DFT-r2SCAN run on rutile SnO2 (P42/mnm), at 300 K finished: third-order force as a percentage of the second-order force for classical thermal displacements = 13, percentage contribution of four-phonon processes to the scattering of heat-carrying phonons = 4, 100 × κC/(κP + κC) = 0.00
r2SCAN+U run on inverse spinel copper ferrite (Imma, orthorhombic), at 600 K finished: third-order force as a percentage of the second-order force for classical thermal displacements = 26, percentage contribution of four-phonon processes to the scattering of heat-carrying phonons = 12, 100 × κC/(κP + κC) = 10
DFT-r2SCAN run on calcium zinc hafnium sulfide Ca2ZnHfS5 (Cmc21, orthorhombic), at 300 K finished: third-order force as a percentage of the second-order force for classical thermal displacements = 19, percentage contribution of four-phonon processes to the scattering of heat-carrying phonons = 9, 100 × κC/(κP + κC) = 18
DFT-r2SCAN run on barium magnesium platinum oxide Ba3MgPt2O9 (P63/mmc, hexagonal), at 300 K finished: third-order force as a percentage of the second-order force for classical thermal displacements = 16, percentage contribution of four-phonon processes to the scattering of heat-carrying phonons = 10, 100 × κC/(κP + κC) = 9
DFT-r2SCAN run on Al2MgS6Te (C2/c, monoclinic), at 300 K finished: third-order force as a percentage of the second-order force for classical thermal displacements = 18, percentage contribution of four-phonon processes to the scattering of heat-carrying phonons = 11, 100 × κC/(κP + κC) = 9
DFT-r2SCAN run on zinc beryllium oxide Zn3BeO4 (Pmn21, orthorhombic), at 300 K finished: third-order force as a percentage of the second-order force for classical thermal displacements = 19, percentage contribution of four-phonon processes to the scattering of heat-carrying phonons = 6, 100 × κC/(κP + κC) = 1
DFT-r2SCAN run on potassium lead oxide K6Pb2O5 (P-1, triclinic), at 300 K finished: third-order force as a percentage of the second-order force for classical thermal displacements = 25, percentage contribution of four-phonon processes to the scattering of heat-carrying phonons = 8, 100 × κC/(κP + κC) = 22
r2SCAN+rVV10 run on K2LiTiAs2 (Ibam), at 300 K finished: third-order force as a percentage of the second-order force for classical thermal displacements = 20, percentage contribution of four-phonon processes to the scattering of heat-carrying phonons = 12, 100 × κC/(κP + κC) = 3
DFT-r2SCAN run on As2CuO6 (C2/m, monoclinic), at 300 K finished: third-order force as a percentage of the second-order force for classical thermal displacements = 11, percentage contribution of four-phonon processes to the scattering of heat-carrying phonons = 11, 100 × κC/(κP + κC) = 2
DFT-r2SCAN run on O12TeY6 (R-3, rhombohedral), at 600 K finished: third-order force as a percentage of the second-order force for classical thermal displacements = 20, percentage contribution of four-phonon processes to the scattering of heat-carrying phonons = 12, 100 × κC/(κP + κC) = 19
r2SCAN+rVV10 run on CsIn7S9 (Pmmn), at 600 K finished: third-order force as a percentage of the second-order force for classical thermal displacements = 28, percentage contribution of four-phonon processes to the scattering of heat-carrying phonons = 24, 100 × κC/(κP + κC) = 35
DFT-r2SCAN run on Na5Tm4Si4O16F (I-4), at 300 K finished: third-order force as a percentage of the second-order force for classical thermal displacements = 14, percentage contribution of four-phonon processes to the scattering of heat-carrying phonons = 17, 100 × κC/(κP + κC) = 28